Within DFT-PBEsol, Zr2CN (P-3m1) (3 + 3 superlattice) is found to have a density ρ of 7.035 g/cc, a ⟨dNN⟩ of 2.281 angstrom, a unit-cell edge length a of 3.218 angstrom, a lattice constant c of 16.46 angstrom, an average distance from N to its 6 nearest neighbors of 2.317 angstrom and an average distance from C to its 6 nearest neighbors of 2.303 angstrom.
TiHfSi2O8 (Cmmm) (1 + 1 superlattice) was studied in DFT-PBE, where its density ρ equals 5.708 g/cc, its ⟨dNN⟩ equals 1.858 angstrom, its unit-cell edge length a equals 6.351 angstrom, its b-axis length equals 6.494 angstrom, its lattice constant c equals 5.792 angstrom and its average distance from Ti to its 6 nearest neighbors equals 1.975 angstrom.
Within DFT-PBEsol, GaAlHgS4 (I-4) (1 + 1 superlattice) is found to have a density ρ of 4.561 g/cc, a ⟨dNN⟩ of 2.308 angstrom, a unit-cell edge length a of 5.521 angstrom, a lattice constant c of 10.16 angstrom, an average distance from Ga to its 4 nearest neighbors of 2.284 angstrom and an average distance from Al to its 4 nearest neighbors of 2.266 angstrom.
Within DFT-PBEsol, Nb2NO (R-3m) is found to have a density ρ of 8.197 g/cc, a ⟨dNN⟩ of 2.180 angstrom, a unit-cell edge length a of 3.231 angstrom, a lattice constant c of 14.51 angstrom and an average distance from N to its 6 nearest neighbors of 2.132 angstrom.
Within DFT-r2SCAN, Zn4TeSSe2 (P3m1) (3 + 3 superlattice) is found to have a density ρ of 5.147 g/cc, a ⟨dNN⟩ of 2.435 angstrom, a unit-cell edge length a of 4.035 angstrom, a lattice constant c of 39.74 angstrom, an average distance from S to its 4 nearest neighbors of 2.404 angstrom and an average distance from Te to its 4 nearest neighbors of 2.580 angstrom.
Within DFT-PBEsol, ordered Hf0.5Ti0.5 (P-6m2) (1 + 1 superlattice) is found to have a density ρ of 9.775 g/cc, a ⟨dNN⟩ of 2.965 angstrom, a unit-cell edge length a of 3.051 angstrom, a lattice constant c of 4.771 angstrom, an average distance from Hf to its 12 nearest neighbors of 3.008 angstrom and an average distance from Ti to its 12 nearest neighbors of 3.008 angstrom.
Within DFT-PBE, cubic perovskite barium metaplumbate is found to have a density ρ of 7.924 g/cc, a ⟨dNN⟩ of 2.355 angstrom, a unit-cell edge length a of 4.349 angstrom and an average distance from Pb to its 6 nearest neighbors of 2.175 angstrom. When it is measured, the density is 8.3 g/cm³ (perovskite) and a = 4.273 Å (cubic perovskite).
Within DFT-PBE, lithium bismuthate (R-3c) is found to have a density ρ of 7.067 g/cc, a ⟨dNN⟩ of 1.967 angstrom, a unit-cell edge length a of 5.452 angstrom, a lattice constant c of 14.45 angstrom and an average distance from Bi to its 6 nearest neighbors of 2.138 angstrom.
Within DFT-PBE, NiNbZrHfSi4 (Pm) (1 + 1 superlattice) is found to have a density ρ of 7.025 g/cc, a ⟨dNN⟩ of 2.483 angstrom, a unit-cell edge length a of 5.136 angstrom, a b-axis length of 3.767 angstrom, a lattice constant c of 6.606 angstrom and a ∠(a, c) of the conventional cell of 99.22 degrees.
Within DFT-PBEsol, AlMgAg4Sc2 (P4/nmm) (2 + 2 superlattice) is found to have a density ρ of 6.674 g/cc, a ⟨dNN⟩ of 2.830 angstrom, a unit-cell edge length a of 4.639 angstrom, a lattice constant c of 13.24 angstrom, an average distance from Al to its 8 nearest neighbors of 2.821 angstrom and an average distance from Mg to its 8 nearest neighbors of 2.879 angstrom.
Within DFT-PBEsol, InGaSeS (Pm) (3 + 3 superlattice) is found to have a density ρ of 5.498 g/cc, a ⟨dNN⟩ of 2.488 angstrom, a unit-cell edge length a of 4.391 angstrom, a b-axis length of 11.68 angstrom, a lattice constant c of 10.45 angstrom and a ∠(a, c) of the conventional cell of 90.34 degrees.
Within DFT-PBEsol, Al2GaInO6 (Pm) (2 + 2 superlattice) is found to have a density ρ of 5.177 g/cc, a ⟨dNN⟩ of 1.866 angstrom, a unit-cell edge length a of 5.982 angstrom, a b-axis length of 3.047 angstrom, a lattice constant c of 12.14 angstrom and a ∠(a, c) of the conventional cell of 104.1 degrees.